Simulation summary

Q: What does DFT-PBEsol give for Y2IrH2 (yttrium iridium hydride) (I4/mmm, tetragonal)?
A: The net magnetic moment μ is 0.00 μ_B/atom.

Task: estimate the r2SCAN+rVV10 result for TmPtOS2Cl (P-3m1).
Answer: r2SCAN BTE mean free path Λ50 at 50% thermal conductivity accumulation at 300 K 159.8 nm, mean κ_lat at 300 K with no phonon–isotope scattering (r2SCAN phonon BTE) 42.86 W m⁻¹ K⁻¹ and four-phonon (4ph) share of scattering among the phonons responsible for heat transport at 300 K from the Peierls–Boltzmann equation in r2SCAN 5 %

Task: estimate the r2SCAN+rVV10 result for MgCl2O4 (P-1, triclinic) (remark: without LO-TO splitting).
Answer: highest Γ-point phonon frequency 885 cm-1

Q: What does a learned potential, at 300 K with vibrations, on a structure that the potential relaxed and DFT didn't give for Cu3Nd4Sb4As4 (P-42m, tetragonal)?
A: The mean atomic volume at T = 300 K from a machine-learned force field with lattice vibrations is 22.58 Å³/atom.

Q: What does Boltzmann equation in PET-MAD, on a structure that the potential relaxed and DFT didn't give for TlCuHfS3 (thallium copper hafnium sulfide) (Cmcm, orthorhombic) (temperature: 300)?
A: The directionally averaged lattice contribution to the thermal conductivity at 300 K (MLFF + BTE) is 1.37 W m⁻¹ K⁻¹, the MLIP-BTE lattice thermal conductivity κL in the best-conducting direction at 300 K is 1.97 W m⁻¹ K⁻¹, the LTC in the most thermally resistive direction at 300 K from the phonon Boltzmann equation with MLIP force constants is 0.34 W m⁻¹ K⁻¹, the κL,max/κL,min at 300 K (MLIP, BTE) is 5.88, the mean phonon thermal conductivity κph at 300 K for isotopically pure material (Boltzmann transport, machine-learned force field) is 1.39 W m⁻¹ K⁻¹ and the phonon ⟨Γ/ω⟩ at 300 K (MLIP, BTE) is 5.8 %.

Q: What does r2SCAN+rVV10 give for Na4PbSb2 (sodium lead antimonide) (R-3m, rhombohedral)?
A: The heat of formation is -0.44 eV per atom.

Task: estimate the DFT-r2SCAN result for KLi2BO3 (Amm2).
Answer: heat of formation -2.24 eV per atom

Q: What does DFT-r2SCAN give for LaRuN2 (lanthanum ruthenium nitride) (P4/mmm, tetragonal)?
A: The ρ is 7.87 g/cm³ and the electronic DOS g(EF) is 0.43 per eV per atom.

Task: estimate the DFT-r2SCAN result for AlHf3N2 (aluminum hafnium nitride) (P63/mmc, hexagonal).
Answer: calculated energy gap 0.00 eV

Q: What does DFT-r2SCAN give for Sm3BiO7 (samarium bismuth oxide) (Amm2, orthorhombic)?
A: The largest squared coupling factor of the longitudinal thickness mode is 39.2 %, the maximum longitudinal piezoelectric strain coefficient is 69.9 pC/N, the maximum longitudinal piezoelectric stress coefficient is 5.22 C m⁻², the largest thin-film transverse piezoelectric coefficient e31,f is 5.03 C m⁻², the largest g33 over all crystal orientations is 88.5 mV m/N and the maximum piezoelectric energy-harvesting FOM (e31,f)²/(ε_0ε_r) is 38.7 GPa.

Q: What does DFT-r2SCAN give for TbNiAl4Ge2 (terbium nickel aluminum germanide) (R-3m, rhombohedral)?
A: The ρ is 5.30 g/cm³, the energy above the convex hull of competing phases is -51 meV per atom and the electronic DOS g(EF) is 0.16 per eV per atom.

Task: estimate the DFT-r2SCAN result for Al2MgGe2O8 (Cmce, orthorhombic).
Answer: heat of formation -2.56 eV per atom

Q: What does DFT-PBEsol give for ThCr2Si2-type SrCo2Si2 (I4/mmm)?
A: The resistivity ρ at 300 K is 18.1 micro-ohm cm.

Q: What does phonons alone in PBEsol, at 300 K give for Zr3HgN (zirconium mercury nitride) (Pm-3m, cubic)?
A: The electron mean free path at 300 K is 2.7 nm.

Task: estimate the DFT-r2SCAN result for MoRe2B2 (molybdenum rhenium boride) (P4/mbm, tetragonal).
Answer: heat of formation -0.14 eV per atom

Task: estimate the DFT-r2SCAN result for Li2BiInS4 (lithium bismuth indium sulfide) (P2/c, monoclinic).
Answer: V/N 20.3 Å³/atom

Task: estimate the DFT-r2SCAN result for intermetallic BaSrHg (I4mm, tetragonal).
Answer: heat of formation -0.42 eV per atom

Task: estimate the DFT-r2SCAN result for CsLiBr2 (I-42d).
Answer: net magnetic moment μ 0.00 μ_B/atom

Q: What does DFT-r2SCAN give for PdGe (P213)?
A: The heat of formation is -0.27 eV per atom.

Q: What does PBEsol with the coupling to phonons give for Mg3Pd2Bi (P4/mmm)?
A: The electronic specific heat coefficient γ is 8.57 mJ/(mol K²).

Task: estimate the r2SCAN+rVV10, for the best-conducting or the mean polarisation result for intermetallic Ba2Hg (I4/mmm, tetragonal).
Answer: energy ħω_pl of the lowest plasma resonance (highest-conductivity or mean polarisation) 6.24 eV

Task: estimate the DFT-HSE06 result for Cs2GeO3 (C2/m).
Answer: calculated minimum direct band gap 5.26 eV

Q: What does an independent-particle absorption spectrum (r2SCAN+rVV10, shifted to HSE06's gap) give for TaRbB6O12 (R-3c, rhombohedral) (gap: HSE06, wavelength: 173, thickness: 500)?
A: The calculated blueshift of the optical absorption onset from the electronic band gap is 0.01 eV, the refractive index at a wavelength of 173 nm is 2.65 and the birefringence at a wavelength of 173 nm is 0.083.

Q: What does HSE06+D3 give for InAlTe2 (indium aluminum telluride) (R3m, rhombohedral)?
A: The V/N is 31.4 Å³/atom.